O vacancy with added 2 H near the interface of amorphous SiO2 on amorphous InGaZnO4 (model 2), d_int = 2.3 Å (in a-InGaZnO4, from interface #1) / HSE (remark: one site in one model; the defect moves or rebonds away from this site; an unsure charge correction; a lower structure may be missing; the passivant doesn't stay bonded at the defect; its depth differs with its charge; not checked against measurements) / binding energy relative to 2 separated H interstitials 5.0 Å deep in amorphous InGaZnO4 (positive for binding), with the Fermi level at the a-InGaZnO4 VBM 0.27 eV / binding energy relative to 2 separated H interstitials 5.0 Å deep in amorphous InGaZnO4 (positive for binding), with the Fermi level at the a-InGaZnO4 midgap 0.27 eV / binding energy (positive if bound) relative to 2 separate atoms of interstitial H 5.0 Å into the amorphous InGaZnO4, Fermi level at the CBM of amorphous InGaZnO4 0.27 eV